Computed values

Calculations on NiHf₂Te₂ (R3m, rhombohedral) with r2SCAN+rVV10 yield a magnetization M of 0.2 μB/atom.
With DFT (r2SCAN), we obtain for LaRh₃Al₂ (P6/mmm, hexagonal) a magnetization M of 0.0 μB/atom.
With DFT (r2SCAN), we obtain for MoIrCu (P2/m, monoclinic) a magnetization M of 0.0 μB/atom.
Calculations on Li₅Pd₈Bi₃ (Pm-3m, cubic) with r2SCAN+rVV10 yield a magnetization M of 0.0 μB/atom.
Calculations on TaNi6Sn (P4/mmm) with DFT (r2SCAN) yield a magnetization M of 0.0 μB/atom.
Calculations on RaSrO₂ (P6₃/mmc, hexagonal) with DFT (r2SCAN) yield a magnetization M of 0.0 μB/atom.
With r2SCAN+rVV10, we obtain for zinc-blende CdTe (F-43m) a magnetization M of 0.0 μB/atom.
Calculations on B₂AsP (R3m, rhombohedral) with r2SCAN+rVV10 yield a magnetization M of 0.0 μB/atom.
Calculations on LiRhO2 (I41/amd) with r2SCAN+rVV10 yield a magnetization M of 0.0 μB/atom.
Calculations on vacancy-ordered double perovskite cesium hexachlorotellurate (Fm-3m, cubic) with r2SCAN+rVV10 yield a magnetization M of 0.0 μB/atom.
Calculations on NbRuAs (Pnma, orthorhombic) with DFT (r2SCAN) yield a magnetization M of 0.0 μB/atom.
Calculations on K₂TiCl₆ (potassium hexachlorotitanate(IV)) (P-31m, trigonal) with r2SCAN+rVV10 yield a magnetization M of 0.0 μB/atom.
Calculations on AcRh₆GaGe₃ (P-6m2, hexagonal) with DFT (r2SCAN) yield a magnetization M of 0.0 μB/atom.
Calculations on InGaS₃ (Cmc2₁, orthorhombic) with r2SCAN+rVV10 yield a magnetization M of 0.0 μB/atom.
With optB86b-vdW, we obtain for Rb₂Na₂In₂O₃ (P-1, triclinic) a magnetization M of 0.0 μB/atom.
Calculations on GeS (germanium(II) sulfide) (P4/nmm, tetragonal) with r2SCAN+D4 yield a magnetization M of 0.0 μB/atom.
With DFT (r2SCAN), we obtain for Na₃AsS₄ (sodium tetrathioarsenate) (P-42₁c, tetragonal) a magnetization M of 0.0 μB/atom.
Calculations on LuIr₄B₄ (I4₁/acd, tetragonal) with DFT (r2SCAN) yield a magnetization M of 0.0 μB/atom.
Calculations on Lu2O2S (P-3m1) with DFT (r2SCAN) yield a magnetization M of 0.0 μB/atom.
With DFT-PBE, we obtain for LaYRu₃Ir (P-3m1, trigonal) a magnetization M of 0.0 μB/atom.
With DFT (LDA), we obtain for AcPt2Ge (Cmcm) a magnetization M of 0.0 μB/atom.
With r2SCAN+rVV10, we obtain for U₂N₂ICl (P4mm, tetragonal) (remark: the magnetic order is undecided) a magnetization M of 0.7 μB/atom.
With DFT (r2SCAN), we obtain for La₂Cu₂In (P4/mbm, tetragonal) a magnetization M of 0.0 μB/atom.
With r2SCAN+rVV10, we obtain for LiPtAl2 (Fm-3m) a magnetization M of 0.0 μB/atom.
With DFT (r2SCAN), we obtain for LiSi₁₁BO₂₄ (P1, triclinic) a magnetization M of 0.0 μB/atom.
With DFT (r2SCAN), we obtain for ZrTi₂Si (I-4, tetragonal) a magnetization M of 0.0 μB/atom.
With DFT-PBE, we obtain for hexagonal tantalum disilicide a magnetization M of 0.0 μB/atom.
With DFT (r2SCAN), we obtain for TiGeO₄ (Pnc2, orthorhombic) a magnetization M of 0.0 μB/atom.
With DFT (r2SCAN), we obtain for Cs₃Mg(PH₂)₂(PO₄) (P2₁, monoclinic) a magnetization M of 0.0 μB/atom.
With r2SCAN+rVV10, we obtain for SrPb(OH)₄ (P2, monoclinic) a magnetization M of 0.0 μB/atom.
With r2SCAN+rVV10, we obtain for CuBeBr3 (P2221) a magnetization M of 0.0 μB/atom.
Calculations on AlN (aluminium nitride) (R-3, rhombohedral) with DFT (r2SCAN) yield a magnetization M of 0.0 μB/atom.